{"formula": "TaV2WTe8", "sg": "Imm2", "xc": "r²SCAN+rVV10", "calculated electronic band gap [eV]": 0.00}
{"formula": "Ga2BPAs2", "sg": "Imm2", "case": "+1% (001) biaxial strain", "xc": "PET-OMat-S (machine-learned potential)", "atomic volume [Å3/atom]": 19.3}
{"formula": "MnRhP", "sg": "P-62m", "xc": "HSE12s", "remark": "doubtful", "atomic volume [Å3/atom]": 14.1}
{"formula": "C5H4N2O3Se2", "sg": "P-1", "xc": "HSE06+D3", "remark": "doubtful", "harmonic mean of the directional hole effective masses [m_0]": 2.979}
{"formula": "rock-salt HgO", "sg": "Fm-3m", "case": "at 12 GPa", "xc": "AM05", "density of states N(E) averaged over approximately EF ± 0.2 eV [states/eV per atom]": 0.358, "avg. Fermi velocity vF [10⁵ m/s]": 3.512}
{"formula": "CuCo3Au3In3", "sg": "P3m1", "xc": "PET-OMat-S (machine-learned potential)", "C44 [GPa]": 27.74, "polycrystalline Poisson's ratio ν (Hill average)": 0.413, "isotropic aggregate VP [km/s]": 3.324, "aggregate shear-wave velocity VS [km/s]": 1.279, "θD from the mean sound velocity [K]": 166.5}
{"formula": "KCuBi2O2Se2", "sg": "P-4m2", "xc": "HSE06", "calculated density [g/cc]": 7.328, "average nearest-neighbour interatomic distance [Å]": 2.613, "a [Å]": 4.082, "c-axis lattice parameter [Å]": 9.664, "average nearest-neighbor distance at the 8-coordinate K site [Å]": 2.879}
{"formula": "ScTiNi", "sg": "Pnma", "xc": "HSE06", "calculated electronic band gap [eV]": 0.00}